Computed values

## Ba$_{2}$Au$_{2}$Sn [Immm, orthorhombic], +3% isotropic strain within the (100) plane
r²SCAN results
remark: doubtful
strain-induced change in total energy: 10.19 meV/atom

## Zr$_{2}$PtS$_{6}$ [P$\bar{3}$m1, trigonal], under uniaxial strain of +3% in the [1$\bar{1}$00] direction, other dimensions fixed
DFT-LDA results
strain-induced change in total energy: 8.931 meV/atom
axial stress under uniaxial loading (tensile positive): 4.744 GPa

## YAgSe2 [C2/m], -0.5% biaxial strain in the (010) plane
r²SCAN results
strain-induced change in total energy: 0.322 meV/atom
mean in-plane normal stress in the tension-positive convention: -0.399 GPa

## Fr2CuAgTiS4 [C222], +2% uniaxial strain along [010], other dimensions held
SCAN+rVV10 results
strain-induced change in total energy: 1.448 meV/atom
axial stress under uniaxial loading (tensile positive): 1.005 GPa

## GaBP$_{2}$ [R3m, rhombohedral], +1.5% isotropic strain within the (10$\bar{1}$0) plane
DFT-LDA results
strain-induced change in total energy: 5.753 meV/atom
mean in-plane normal stress in the tension-positive convention: 4.001 GPa

## Ga2Al3As5 [Cm], -1.6% uniaxial strain along [100]
DFT-LDA results
strain-induced change in total energy: 2.343 meV/atom
axial stress under uniaxial loading (tensile positive): -2.107 GPa

## 4H-ZnS [P63mc], +2.25% shear strain between [1-100] and [11-20]
GGA-PBEsol results
strain-induced change in total energy: 1.023 meV/atom
shear stress: 0.758 GPa

## In$_{2}$S$_{3}$ (indium sulfide) [R$\bar{3}$c, rhombohedral], +1% isotropic strain within the (10$\bar{1}$0) plane
GGA-PBEsol results
strain-induced change in total energy: 1.492 meV/atom
mean in-plane normal stress in the tension-positive convention: 1.088 GPa

## In4AlPAs4 [R3m], -3% uniaxial strain along [11-20], other dimensions held
GGA-PBEsol results
strain-induced change in total energy: 8.256 meV/atom
axial stress under uniaxial loading (tensile positive): -3.402 GPa

## BeSe (beryllium selenide) [P4$_{2}$/mnm, tetragonal], ε_[001] = +1%, uniaxial
GFN1-xTB (tight binding) results
strain-induced change in total energy: 0.950 meV/atom
axial stress under uniaxial loading (tensile positive): 1.678 GPa

## Cs$_{3}$RbTe$_{2}$ [P$\bar{4}$m2, tetragonal], +1.5% isotropic strain within the (001) plane
GGA-PBEsol results
strain-induced change in total energy: 1.510 meV/atom
mean in-plane normal stress in the tension-positive convention: 0.291 GPa

## Hf$_{3}$PtS$_{3}$Se$_{5}$ [P3m1, trigonal], +2% isotropic strain within the (0001) plane
r2SCAN+rVV10 results
strain-induced change in total energy: 9.437 meV/atom
mean in-plane normal stress in the tension-positive convention: 3.177 GPa

## Pb$_{5}$CdS$_{5}$Se [P3m1, trigonal], ε_[0001] = -1%, uniaxial
GGA-PBEsol results
strain-induced change in total energy: 0.414 meV/atom
axial stress under uniaxial loading (tensile positive): -0.526 GPa

## lime (calcium oxide), -0.8% isotropic strain within the (111) plane
r2SCAN+D3(BJ)-ATM results
strain-induced change in total energy: 1.406 meV/atom
mean in-plane normal stress in the tension-positive convention: -2.083 GPa

## InAlP$_{2}$ [P$\bar{4}$m2, tetragonal], +3% isotropic strain within the (100) plane
GGA-PBEsol results
strain-induced change in total energy: 18.60 meV/atom
mean in-plane normal stress in the tension-positive convention: 4.257 GPa

## Sr2RuH6 [Fm-3m], +1% biaxial strain in the (001) plane
PET-MAD-S 1.6+D3(BJ) (machine-learned potential) results
strain-induced change in total energy: 0.947 meV/atom
mean in-plane normal stress in the tension-positive convention: 1.263 GPa

## OsSi4P4 [P1], +3% uniaxial strain along [010], other dimensions held
r²SCAN results
strain-induced change in total energy: 12.16 meV/atom
axial stress under uniaxial loading (tensile positive): 7.474 GPa

## ZrNi$_{4}$Ag [F$\bar{4}$3m, cubic], +1.2% isotropic strain within the (001) plane
EAM (force field) results
strain-induced change in total energy: 2.370 meV/atom
mean in-plane normal stress in the tension-positive convention: 2.348 GPa

## KNbO3 [P4mm], -1.5% uniaxial strain along [001]
GGA-PBEsol results
strain-induced change in total energy: 1.326 meV/atom
axial stress under uniaxial loading (tensile positive): -2.370 GPa

## CuF$_{3}$ (copper(III) fluoride) [P6$_{3}$22, hexagonal], -3% (10$\bar{1}$0) biaxial strain, out-of-plane dimension fixed
BLYP+D3(BJ) results
strain-induced change in total energy: 12.50 meV/atom
mean in-plane normal stress in the tension-positive convention: -6.337 GPa

## hexagonal InGaO$_{3}$ [P6$_{3}$/mmc, hexagonal], ε_[11$\bar{2}$0] = -1.5%, uniaxial
r²SCAN results
strain-induced change in total energy: 1.607 meV/atom
axial stress under uniaxial loading (tensile positive): -3.005 GPa

## Zr2TiCu [P4/mmm], +1% biaxial strain in the (100) plane
SevenNet-0 (machine-learned potential) results
strain-induced change in total energy: 0.722 meV/atom
mean in-plane normal stress in the tension-positive convention: 0.650 GPa

## Ta$_{2}$O$_{5}$ (tantalum pentoxide) [Cmmm, orthorhombic], [100], [010] shear strain component = +1.8%
rev-vdW-DF2 results
strain-induced change in total energy: -0.049 meV/atom
shear stress: 0.119 GPa

## cubic aluminum antimonide, +2.4% isotropic strain within the (110) plane
DFT-LDA results
strain-induced change in total energy: 11.37 meV/atom
mean in-plane normal stress in the tension-positive convention: 2.634 GPa